{"formula": "amorphous In-Ga oxide (In:Ga = 1:5)", "case": "O atom (neighbours Ga at 1.79 Å (which has 3 O), Ga at 1.84 Å (5 O), Ga at 2.22 Å (5 O); 4.27 Å from the defect) at an O vacancy holding one H (charge 0; as H on metal; the missing O was bonded to 4 Ga; nearest metals Ga at 1.9 Å, Ga at 2.1 Å, Ga at 2.5 Å, Ga at 2.5 Å and Ga at 2.6 Å)", "xc": "LAK on r2SCAN geometries", "remark": "a learned potential made the glass; it may ionize in a larger cell; this form is never the stable one in HSE06", "s-like net spin within the atom's PAW radius [electrons]": 0.009, "p-orbital spin population in the atom's PAW sphere [electrons]": 0.051}
{"formula": "Mo/Ag(111) (single adatom, B step, triangular microfacet)", "xc": "transition-state theory on RPBE with r2SCAN+rVV10's prefactor", "remark": "the same calculation in r2SCAN+rVV10 missed its lab check on barriers; the adatom is metastable, as it's lower once it enters or rearranges the surface; the prefactor is assumed, and may be tenfold off; only a scale, as the barrier is under 3 kT", "frequency per pathway of exchange descent at the step edge at 25 °C [s⁻¹]": 7.9e+10, "frequency per pathway of exchange descent at the step edge at 100 °C [s⁻¹]": 1.3e+11, "frequency per pathway of exchange descent at the step edge at 250 °C [s⁻¹]": 2.5e+11, "frequency per pathway of exchange descent at the step edge at 400 °C [s⁻¹]": 3.5e+11}
{"formula": "Mo3Si", "sg": "Pm-3n", "case": "Co migration by the interstitial mechanism", "xc": "PBEsol on r2SCAN geometries", "remark": "not checked against measurements", "3D migration barrier [eV]": 0.78, "highest saddle-point energy along the Co diffusion path relative to bulk Co [eV]": 5.21}
{"formula": "α-cristobalite SiO2(101) with 4.9 single silanols per nm²", "case": "band of the torsion of OH bonded to Ta (the lower in wavenumber of 2 such; one mode per cell) at the reacting site before the step Ta-O-H* + HfCl4 → Ta-O-HfCl3* + HCl (earlier: TaCl5 binds at O-H and loses Cl as HCl, then H2O replaces the grafted group's Cl with OH, releasing HCl (four times)), 1.6 nm² cell", "xc": "rev-vdW-DF2", "remark": "not checked against measurements; less sure, as it couples to atoms that were held", "I_IR per cell (E ⊥ surface) [km/mol]": 89}
{"formula": "rhombohedral indium gallium zinc oxide", "sg": "R3m", "case": "indium-site silver (Ag_In), ordered structure, neutral charge state, 2 unpaired electrons", "xc": "PBEsol", "d_Ag–O (6 nearest O) [Å]": 2.20, "Ag–O bond-stretching force constant (6 nearest O neighbours) [eV/Å²]": 3.9}
{"formula": "excess Ni atom in non-crystalline Si2N2O", "case": "ensemble mean over amorphous models, lowest-energy site in each", "xc": "r2SCAN", "remark": "not checked against measurements; a learned potential made the glass; the guest binds to a flaw of the glass in some cells", "(2+/1+) level relative to the valence band maximum [eV]": 0.33, "(1+/0) level relative to the valence band maximum [eV]": 1.14, "(0/1-) level relative to the valence band maximum [eV]": 2.58}
{"formula": "MoO2I2(a) → MoO2I(a) + I(a) on the Mo(110) surface with a preadsorbed hydrogen density of 10.7 atoms/nm²", "case": "lateral cell area: 1.12 nm²", "xc": "harmonic transition-state theory on optB88-vdW//rev-vdW-DF2", "remark": "the same calculation in rev-vdW-DF2 missed its lab check on clean surfaces' barriers; it may split as it lands; may be too fast, as any rise to the separated fragments isn't counted", "log10 k_fwd (s⁻¹) at 200 °C": 11.4, "log10 k_fwd (s⁻¹) at 300 °C": 11.6, "log10 k_fwd (s⁻¹) at 400 °C": 11.7}
{"formula": "gaseous InHMe", "case": "name: hydrido(methyl)indium", "xc": "binary-encounter-Bethe (BEB) theory on Hartree-Fock orbitals with an ωB97M-V threshold", "remark": "this method missed its lab check", "σ_max (total electron-impact ionization) [Å²]": 7.99}
{"formula": "near-interface Hf-O bond (regular, non-defective) in the HfO2/InP(001) stack with the In-terminated substrate", "case": "3.0 Å into the amorphous HfO2 from interface 1, the upper cation-terminated (001) face of InP against HfO2, total charge 0, reaction: Hf-O + H2 → Hf-H + H-O", "xc": "r2SCAN", "remark": "one path at one site in one model; the bonds that change differ from those named; not checked against measurements", "activation barrier in the forward direction [eV]": 0.51, "back-reaction barrier, E_b,rev [eV]": 0.43, "reaction energy ΔE_r (E_FS − E_IS) [eV]": 0.07}
{"formula": "surface reaction Rh(cyclo[CCHCHCHCH])(C2H4)2_ads → Rh(C2H4)2_ads + cyclo[CCHCHCHCH]_ads on Rh(100)", "xc": "rev-vdW-DF2", "remark": "this method puts whole depositions too far uphill; an adsorbate's ring lies on the surface, and has nearly left its metal", "ΔE_rxn (species adsorbed separately) [eV]": 0.21}
{"formula": "Al3V", "sg": "I4/mmm", "case": "antisite disorder, D022 structure, long-range order parameter 0.00, where 1 is ordered and 0 random, begun with parallel moments", "xc": "LDA on PBEsol geometries", "remark": "a cell changed shape, which a film might not allow", "average magnitude of the atomic magnetic moments [μ_B]": 0.00, "max. abs. site magnetic moment [μ_B]": 0.01}
{"formula": "C-on-Si substitution near the interface of a nitrided SiO2 layer on 4H-SiC(11-20)", "case": "0.9 Å into the 4H-SiC from interface 1, at a site bonded to 1 C + 2 N + 1 O", "xc": "HSE06", "remark": "one site in one model; one charge is only metastable; this method missed its lab check", "E_t − E_v (0/-1), a-SiO2 [eV]": 5.95, "trap depth below the conduction band of amorphous SiO2, 0/-1 transition [eV]": 1.52, "thermodynamic charge-state transition energy (-1/-2) measured from the valence band top of 4H-SiC [eV]": 3.84, "thermodynamic charge-transition level ε(-1/-2) below the conduction-band minimum of 4H-SiC [eV]": -0.71, "E_t − E_v (-1/-2), a-SiO2 [eV]": 6.38, "trap depth below the conduction band of amorphous SiO2, -1/-2 transition [eV]": 1.10}
{"formula": "MoN", "sg": "Pnma", "case": "interstitial Cl, most stable site, Cl taken from HCl with release of H2", "xc": "r2SCAN+rVV10 on rescaled r2SCAN geometries", "remark": "not checked against measurements; the defect's cell may have distorted, which slightly raises its energy; the small cell strains the interstitial, raising its energy", "solution energy without ZPE correction [eV]": 6.66, "energy of solution corrected for zero-point vibrations using r2SCAN frequencies [eV]": 6.68}
{"formula": "dissociation of adsorbed ScBr3 into adsorbed ScBr2 and Br on CH3-precovered Al/Sc-terminated Al3Sc(111) (8.6 CH3/nm²)", "case": "lateral cell area: 1.16 nm²", "xc": "harmonic transition-state theory on rev-vdW-DF2", "remark": "this method missed its lab check on clean surfaces' barriers; the barrier may be too high, as the path starts above the reactants' lowest state; the saddle has no imaginary mode on a rigid slab; may be too fast, as any rise to the separated fragments isn't counted", "log10 of the probability of reaction per impinging gas molecule at 300 °C, provided the layer does not block it": -8.6}
{"formula": "acetic acid adsorbed on bare Ge(111), with adatoms and rest atoms (2×2)", "case": "coverage 0.60 per nm², reacted: 1 of its O on 1 Ge, 1 of its C on 1 Ge, inserted into a surface bond, and in the surface 1 Ge-Ge bond opened", "xc": "RPBE-D3//r2SCAN+rVV10", "remark": "the same calculation in r2SCAN+rVV10 missed its lab check; other products may be lower", "adsorption energy of the reacted state relative to the gas-phase molecule (negative if exothermic) [eV]": -0.04}
{"formula": "gaseous V(OMe)", "case": "name: methoxovanadium", "xc": "binary-encounter-Bethe (BEB) theory on G0W0 levels//ωB97X-D3(BJ)", "remark": "not checked against measurements", "electron-impact ionization rate constant (Maxwellian EEDF, T_e = 2 eV) [m³/s]": 1e-15, "electron-impact ionization rate constant (Maxwellian EEDF, T_e = 3 eV) [m³/s]": 5e-15, "electron-impact ionization rate constant (Maxwellian EEDF, T_e = 5 eV) [m³/s]": 2.2e-14, "electron-impact ionization rate constant (Maxwellian EEDF, T_e = 10 eV) [m³/s]": 8.5e-14}
{"formula": "glassy SnO2", "case": "reaction Sn-O + H2 → Sn-H + H-O of one molecule with one Sn-O bond, for cleavage of one 2.05 Å bond selected for a low transition-state energy, where the attacked Sn has 5 O neighbors and the departing O has 3 Sn neighbors, with angles of 102° and 131° to the bond at that O", "xc": "rev-vdW-DF2 on r2SCAN+rVV10 geometries", "remark": "barely checked against measurements; a learned potential made the glass; other bonds change too; probably about 0.2 eV too low, to judge by coupled cluster on molecules; the search is unsure in glasses with a metal; reducing the cations instead may be far more favourable; the H passes by way of another atom; the attacked bond doesn't fully break", "energy of the activated complex relative to the free gas and the bare glass [eV]": 0.80, "ΔE‡ relative to the molecule's lowest minimum beside the bond [eV]": 0.14}
{"formula": "intragranular diffusion of Ta in bulk Cu", "xc": "r2SCAN", "remark": "this method missed its lab check", "excess energy of Ta on a substitutional site over the most favorable Ta configuration there [eV]": 0.00, "ΔE(Ta_Cu–V_Cu) vs. the lowest-energy Ta configuration there [eV]": 1.12}
{"formula": "the reaction Al(N(CH3)2)2(Cp)* → Al(N(CH3)2)2* + (Cp)* on Al-terminated NiAl(100)", "xc": "rev-vdW-DF2", "remark": "this method missed its lab check", "transition-state energy relative to the gas-phase reactant [eV]": -3.21}
{"formula": "monoclinic-phase HfO2 (-111), bare, then loaded with HCl at 3.1 per square nanometre", "case": "recoil ejection of HfCl from the surface, entire HfCl fragment knocked perpendicularly away from the surface, initially held by 5 Hf–O bonds with its Hf atom 2.47 Å lower than the highest atom, lateral cell area 1.31 nm², 0 K", "xc": "RPBE on r2SCAN geometries", "remark": "not checked against measurements", "unrelaxed removal energy of neutral HfCl (all atoms fixed) [eV]": 17.60}
{"formula": "reaction Ni(Me-amd)2* → Ni(CH3NC(CH3)NCH2)(Me-amd)* + H* on Al-terminated Ni2Al3(10-11)", "case": "Me-amd: N,N'-dimethylacetamidinate", "xc": "r2SCAN+rVV10//rev-vdW-DF2", "remark": "the same calculation in rev-vdW-DF2 missed its lab check; the barrier may be too low, as DFT didn't follow the whole path", "energy barrier for the surface reaction from the adsorbed initial state [eV]": 1.50, "transition-state energy relative to the gas-phase reactant [eV]": -4.14}
{"formula": "a-In–Ga–Zn–O with cation ratio In:Ga:Zn = 1:4:1", "case": "O atom (bonded to 1 In and 2 Ga; 3.68 Å from the defect) at an O vacancy (charge +2; the missing O was bonded to 2 In and 1 Ga; nearest metals In at 2.3 Å, Ga at 2.7 Å, In at 2.8 Å, Ga at 3.1 Å and Ga at 3.3 Å)", "xc": "r2SCAN", "remark": "not checked against measurements; a learned potential made the glass; without the cell's charged background, about 0.2 eV higher per unit of positive charge; with the core hole its sign may differ", "initial-state contribution to the O 1s binding energy shift from the average over O atoms in the defect-free film [eV]": -0.49, "initial-state O 1s core-level shift (CLS) from the same atom's binding energy in the pristine structure [eV]": -0.14}
{"formula": "cubic aluminum antimonide", "sg": "F-43m", "case": "Cd_Al at the Al core of the 90° Shockley partial dislocation, Burgers vector 1/6⟨112⟩, line along ⟨110⟩, glide plane (111), core structure: glide set, with the double-period reconstruction, one defect per 17.5 Å of line", "xc": "dielectric-dependent r2SCAN hybrid on r2SCAN geometries", "remark": "the same calculation in r2SCAN missed its lab check in Si; includes the potential of a charged line, which depends on the cell", "E_b to the dislocation (q = -1, E_b > 0 attractive) [eV]": 0.07}
{"formula": "antipolar orthorhombic (Pbca) Hf0.5Zr0.5O2 with Ho on 6.25% of the cation sites and compensating vacancies on 1.56% of the O sites", "case": "stress-free, one quasi-random Hf15Zr15Ho2O63 cell", "xc": "HSE06 on r2SCAN+rVV10 geometries", "remark": "not checked against measurements; 4f levels left out", "theoretical band gap (counting any defect levels) [eV]": 5.02}